Simulation summary

At the rev-vdW-DF2//r2SCAN+rVV10 level, the reaction Br(g) → Br(surface) on surface formed by adsorbing 7.1 Br per nm² on clean NiSi(010) (Miller indices in the Pnma cell whose shortest axis is b) (1.13 nm^2 surface supercell) (remark: not checked against measurements; a rebuilt layer, which a real surface needn't reach; the starting surface has a lower form) shows a ΔEr averaged over coverage from 0 to this value of -2.93 eV.

According to scalar-relativistic MP2, a free pair of neutral lithium and calcium atoms (lowest state identified, spin-unrestricted SCF) (remark: unlike r2SCAN's) has a Nα − Nβ at R = 0.7 Å of 1, a Nα − Nβ at R = 1.1 Å of 1, a Nα − Nβ at R = 1.2 Å of 1, a Nα − Nβ at R = 1.3 Å of 1, a Nα − Nβ at R = 1.4 Å of 1 and a Nα − Nβ at R = 1.5 Å of 1.

At the r2SCAN+rVV10 level, a free-standing (111) film of 5 cation layers cut from monoclinic (P21/c) ZrO2 (with 2 × (O replaced by NH) on each face per 49 Å² cell) (remark: not checked against measurements) shows an average bond length d_avg in cation layer 1 from the surface (mean of both sides of the slab) of 2.136 Å, an average bond length d_avg in cation layer 2 from the surface (mean of both sides of the slab) of 2.144 Å and an average bond length d_avg in cation layer 3 from the surface (mean of both sides of the slab) of 2.140 Å.

At the rev-vdW-DF2 level, the Al(CH3)2Cl adsorbate on W(110) (remark: this method missed its lab check on binding energies; some starts fell apart, so it may be short-lived) shows a ΔG of adsorption at 200 °C and a pressure of 10 Pa, harmonic adsorbate model of -0.72 eV, a ΔG of adsorption at 300 °C and a pressure of 10 Pa, harmonic adsorbate model of -0.44 eV and a ΔG of adsorption at 400 °C and a pressure of 10 Pa, harmonic adsorbate model of -0.17 eV.

At the ωB97X-D3(BJ) level, the gas-phase silylation reaction Zn(C2H5)2 + SiHCl3 → Zn(SiCl3)(C2H5) + C2H6 shows a length of the newly formed Zn–Si bond in the first product of 2.36 Å, a Mayer bond order of the first product's new zinc–silicon bond of 0.85, a charge on Zn in the first product from Hirshfeld population analysis of 0.44 e, a length of the newly formed H–C bond in the second product of 1.10 Å and a Mayer bond order (MBO) of the newly formed H–C bond in the second product of 0.98.

At the rev-vdW-DF2//r2SCAN+rVV10 level, initially bare GaN(10-10), after adsorbing 2.0 HF per nm² (0.99 nm² cell) shows a vacuum potential energy step change from the unmodified surface, relative to the deep-slab potential of 0.73 eV.

At the CCSD(T)-corrected RPA+rSE//r2SCAN+rVV10 level, HfCl4 adsorbed on β-Si3N4(0001) with 6.0 F and 6.0 NH per nm² (coverage 0.67 per nm², intact) (remark: not checked against measurements) shows an E_ads (negative for stable adsorption) of -0.60 eV.

According to CCSD(T) with measured sublimation enthalpies and rev-vdW-DF2's formation energy of the solid, the reaction 3 Ir(C2H4)2Cp(g) + 5/2 Si2H6(g) → Ir3Si5(s) + 3 CpH(g) + 6 C2H4(g) + 6 H2(g) has a reaction enthalpy at 298 K of -5.82 eV.

According to r2SCAN + Boltzmann transport with a constant mean free path, LaMg3 (space group Fm-3m) (r2SCAN structure) (remark: not checked against measurements) has a relative resistivity change in a transverse magnetic field (orbital effect, averaged over three axes, B times mean free path of 100 T nm) of 0.45 %, a relative resistivity change in a transverse magnetic field (orbital effect, averaged over three axes, B times mean free path of 1000 T nm) of 22 %, a longitudinal orbital MR (three-axis average, field × mean free path = 100 T nm) of 0.50 % and a longitudinal orbital MR (three-axis average, field × mean free path = 1000 T nm) of 24 %.

At the binary-encounter-Bethe (BEB) theory on Hartree-Fock orbitals with an ωB97M-V threshold level, gaseous SiH3Ph (name: phenylsilane) (remark: not checked against measurements) shows a 10 eV total electron ionisation (EI) cross-section of 0.268 Å², a 12 eV total electron ionisation (EI) cross-section of 0.983 Å², a 15 eV total electron ionisation (EI) cross-section of 2.67 Å², a 20 eV total electron ionisation (EI) cross-section of 6.23 Å², a 30 eV total electron ionisation (EI) cross-section of 11.5 Å² and a 50 eV total electron ionisation (EI) cross-section of 15.8 Å².

At the r2SCAN meta-GGA level, amorphous In-Ga-Zn-O (In:Ga:Zn = 1:3:2) (no defects) (remark: such values missed their lab check, which had only other elements; a learned potential made the glass) shows an average absolute indium-115 quadrupole coupling constant C_Q (mean of 6 quenched samples) of 208 MHz, a minimum over 6 quenched structures of the average absolute quadrupolar coupling C_Q for ¹¹⁵In of 176 MHz, an upper end of the range of mean ¹¹⁵In C_Q magnitudes across 6 quenched samples of 251 MHz and a scatter (1σ) of the mean size of the quadrupole coupling C_Q of ¹¹⁵In (over 6 quenched samples) of 25 MHz.

At the binary-encounter-Bethe (BEB) theory on Hartree-Fock orbitals with an ωB97M-V threshold level, gaseous TiF4(NMe3) (name: tetrafluoro(trimethylamine)titanium) (remark: not checked against measurements; Hartree-Fock's electronic state may differ from DFT's) shows a maximum total electron ionization cross section σ_max of 15.6 Å² and an electron energy E_max at peak ionization cross section of 100 eV.

According to ωB97M-V//ωB97X-D3(BJ), CI2⁻ formation by electron attachment to gas-phase CBrI2 with loss of a neutral bromine atom (remark: not checked against measurements) has a 0 K thermochemical limit for the reaction of 0.24 eV.

At the B3LYP-D4/C-PCM level, the second intermediate in the aqueous cleavage of the B-O bond of B(OH)2-OSi(OH)3 (a cluster model of borosilicate glass) by two HF (3 further explicit waters, etchant at 1 mol/L, its parts already together, associative path; at this point: adduct) shows an internuclear distance of the scissile B–O bond to the leaving group of 1.424 Å, an interatomic distance between B and F in the new bond of 1.407 Å and a new bond–leaving group bond angle of 111 deg.

According to ωB97X-D3(BJ), the reactant complex of the gas-phase reaction Si(CH3)3(NHSi(CH3)3) + HOSiH2OSiH2OH → Si(CH3)3(OSiH2OSiH2OH) + Si(CH3)3(NH2) (singlet; path: proton relay through the neighboring OH; second reactant: a molecular model of a pair of neighbouring silanols; surface modeled: silica) has a length of the Si–N bond that is cleaved in the reaction of 1.75 Å, a Mayer bond order of the reaction's scissile Si–N bond of 0.99, a H-O distance (shorter bond that the reaction breaks) of 0.96 Å, a H-O Mayer bond order (shorter bond that the reaction breaks) of 0.91, a H-O distance (longer bond that the reaction breaks) of 0.99 Å and a H-O Mayer bond order (longer bond that the reaction breaks) of 0.85.

At the PBEsol ΔSCF on r2SCAN+rVV10 geometries level, an In atom (bonded to 3 Cl, and to 3 O of the surface) of intact adsorbed InCl3 on amorphous Al2O3 with 7.2 OH per nm² (coverage 0.90 per nm²) (remark: not checked against measurements; one small patch, and a learned potential made the glass; the surface is metastable, as it has a lower form; a bond of the surface opens) shows a ΔBE(In 3d5/2) vs. gas-phase InCl3 (reference In bonded to 3 Cl) of -2.93 eV.

At the r2SCAN+rVV10 level, the reaction Si-O + H2O → Si-OH + H-O of one molecule with one Si-O bond in HfSiO4 glass (at one 1.68 Å bond picked for a low product, with the attacked Si bonded to 4 O, and the leaving O to 2 Si at an angle of 130° to the bond, at the transition state) (remark: a learned potential made the glass; other bonds change too) shows an imag. freq. (rest of host fixed) of 221 cm^-1, a separation between the Si under attack and the departing O of 2.25 Å, a Si(attacked)–O(molecule) distance of 2.05 Å, a distance of the transferred hydrogen atom from the molecule's oxygen atom of 1.27 Å and an interatomic distance between the departing O and the migrating H of 1.11 Å.

At the HSE06-D3(BJ)//r2SCAN+rVV10 with a CCSD(T) cluster correction level, the reaction H* + H* → H2(g) (recombinative desorption) at the two atoms of one dimer (Si-H and Si-H) on H-terminated Si(001)-(2×1) with one C atom in the nearest equivalent surface site not bonded to the reaction site (periodic surface cell, 2.36 nm²) (remark: r2SCAN+rVV10 missed its lab check on barriers) shows an E_act of 2.84 eV and an activation energy of the reverse reaction starting from the adsorbed products of 0.72 eV.

According to transition-state theory on r2SCAN+rVV10, the reaction MoCp2H2 → MoH(C5H5)2* + H* (MoCp2H2 = bis(cyclopentadienyl)dihydridomolybdenum) on amorphous WO3 with 4.1 OH/nm² (model of the native oxide on W) (at a gas pressure of 10 Pa, in a 1.46 nm² simulation cell) (remark: this method missed its lab check on sticking probabilities; a higher saddle may lie on the way; an unconfirmed saddle; one patch of a glass that a learned potential made; the product can fall back, so it assumes a further step that takes 1 s; with estimated vibrations) has a log10 of the net rate per site in s⁻¹ at 150 °C, for this reaction in the absence of competing ones of -9.0, a log10 of the net rate per site in s⁻¹ at 250 °C, for this reaction in the absence of competing ones of -9.2, a log10 of the net rate per site in s⁻¹ at 350 °C, for this reaction in the absence of competing ones of -10.0 and a log10 of the net rate per site in s⁻¹ at 450 °C, for this reaction in the absence of competing ones of -10.6.

According to ωB97M-V/SMD//B3LYP-D4, the third intermediate in the aqueous cleavage of the Si-N bond of Si(NH2)F2-NH2 (a cluster model of silicon nitride) by H3PO4 (3 further explicit waters, etchant at 1 mol/L, associative path; at this point: adduct) has a Wiberg bond index (WBI) for the Si-N bond to the departing group of 0.44, an IAO charge on the central Si atom of 1.91 e, an IAO charge on the leaving N of -0.78 e and a Wiberg bond index (WBI) for the new Si-O bond of 0.61.

According to transition-state theory with Eckart tunneling on r2SCAN-D4//ωB97X-D3(BJ), the bimolecular gas-phase exchange WF6 + SiH2Cl2 → WHF5 + SiHCl2F (remark: not checked against measurements) has a log₁₀ of the second-order rate constant (cm³ molecule⁻¹ s⁻¹) in the infinite-pressure limit at 100 °C of -28.3, a log₁₀ of the second-order rate constant (cm³ molecule⁻¹ s⁻¹) in the infinite-pressure limit at 200 °C of -25.4, a log₁₀ of the second-order rate constant (cm³ molecule⁻¹ s⁻¹) in the infinite-pressure limit at 300 °C of -23.5 and a log₁₀ of the second-order rate constant (cm³ molecule⁻¹ s⁻¹) in the infinite-pressure limit at 400 °C of -22.1.

According to r2SCAN + SOC, ZrBe2 (space group P6/mmm) (remark: not checked against measurements; the lattice has imaginary phonons at 295 K in one or more functionals) has a total Fermi surface area, summed over both spins of 31.3 Å⁻², an average carrier speed at the Fermi level of 4.86 ×10⁵ m/s and a DOS at EF of 0.558 states/(eV atom).

At the rev-vdW-DF2 level, Cr on Hf's site in free-standing monolayer 1T-HfS2 shows a most stable charge state for EF at midgap of -1 e.

According to ωB97M-V/C-PCM//B3LYP-D4 with no outer waters and a literature proton hydration energy, the reaction [Si(OH)3(H2O)2]⁺ ⇌ [Si(OH)4] + H2O + H⁺ in aqueous solution (remark: the same calculation in ωB97M-V/SMD missed its lab check) has a −log₁₀ Ka (T = 25 °C) of -19.3.